Calculations on a W substitutional on Cu (W_Cu) in stannite copper cadmium tin selenide (site fraction 1/8) with r²SCAN yield a cell length a of 5.862 angstrom, a cell length c of 11.75 angstrom, a doped-site bond distance d_avg, averaged over the 4 nearest neighbours of 2.410 angstrom and a change in average atomic volume of 2.741 %.

With r²SCAN, we obtain for a Ga substitutional on Al (Ga_Al) (4-fold site) in Al2PdLa2 (space group C2/m) (site fraction 1/12) a cell length a of 10.83 angstrom, a b-axis length of 4.745 angstrom, a doped-site bond distance d_avg, averaged over the 4 nearest neighbours of 2.679 angstrom and a change in average atomic volume of 0.309 %.

With HSE06+D3, we obtain for AuAlClBr3 (space group P1) a cell length a of 5.737 angstrom, a b-axis length of 6.368 angstrom, a cell length c of 6.983 angstrom, a density of 4.079 g/cm^3, an average distance from each atom to its closest neighbor of 2.279 angstrom and a mean spacing of neighbouring layers of 5.088 angstrom.

With r²SCAN, we obtain for Ga substituting for Zn (next to 4 Ta and 8 Zn) in TaZn3 (space group P4/mmm) (1 in 24) a cell length a of 2.874 angstrom, a cell length c of 7.176 angstrom, a doped-site bond distance d_avg, averaged over the 12 nearest neighbours of 2.784 angstrom and a change in average atomic volume of 0.363 %.

Calculations on AgCaAsO4 (space group Cmcm) with r²SCAN yield a cell length a of 5.834 angstrom, a b-axis length of 9.412 angstrom and a cell length c of 7.068 angstrom.

With r²SCAN, we obtain for a Fe substitutional on Mn (Fe_Mn) (6-fold site) in Mn3Cr3Te8 (space group R-3m) (site fraction 1/6) a cell length a of 8.175 angstrom, a cell length c of 19.91 angstrom, a doped-site bond distance d_avg, averaged over the 6 nearest neighbours of 2.755 angstrom and a change in average atomic volume of -0.732 %.

With r²SCAN, we obtain for I substituting for S in CuHfNS (space group R-3m) (1 in 8) a cell length a of 3.666 angstrom, a cell length c of 30.22 angstrom, a doped-site bond distance d_avg, averaged over the 4 nearest neighbours of 2.915 angstrom and a change in average atomic volume of 4.617 %.

With r²SCAN, we obtain for a N substitutional on O (N_O) in infinite-layer CuSrO2 (space group P4/mmm) (site fraction 1/16) a cell length a of 3.902 angstrom, a cell length c of 3.472 angstrom, a doped-site bond distance d_avg, averaged over the 2 nearest neighbours of 1.887 angstrom and a change in average atomic volume of 0.468 %.

Calculations on a Cu substitutional on Rh (Cu_Rh) in Zn3RhLa2 (space group Pmm2) (site fraction 1/4) with r²SCAN yield a cell length a of 3.902 angstrom, a b-axis length of 4.512 angstrom, a cell length c of 7.645 angstrom, a doped-site bond distance d_avg, averaged over the 3 nearest neighbours of 2.546 angstrom and a change in average atomic volume of -0.388 %.

With r²SCAN, we obtain for Te substituting for S in ZrPS (space group C2/m) (1 in 10) a cell length a of 6.109 angstrom, a b-axis length of 12.51 angstrom, a cell length c of 3.588 angstrom, a doped-site bond distance d_avg, averaged over the 4 nearest neighbours of 2.811 angstrom and a change in average atomic volume of 1.994 %.

With r²SCAN+D3(BJ), we obtain for Bi substituting for Te in Hf3S5Te (space group P3m1) (1 in 4) a cell length a of 3.657 angstrom, a cell length c of 18.31 angstrom, a doped-site bond distance d_avg, averaged over the 3 nearest neighbours of 3.056 angstrom and a change in average atomic volume of -0.375 %.

With r²SCAN, we obtain for AlGa2AsSb2 (space group P1) a cell length a of 4.241 angstrom, a b-axis length of 5.987 angstrom, a cell length c of 7.336 angstrom, a density of 4.989 g/cm^3, an average distance from each atom to its closest neighbor of 2.531 angstrom and a mean separation ⟨d⟩ between gallium and its 4 closest neighbors of 2.591 angstrom.